PW91 predicts that Hf substituting for In (site 1 of 2) in InGaP2 (Cm) (16.7% Hf) (remark: doubtful) has a M_tot per cell of 0.447 μB and a largest on-site spin moment of 0.164 μB.

MACE-MPA-0 (machine-learned potential) gives NbWGe2Si2 (Amm2) a volume per atom of 14.9 Å³ per atom.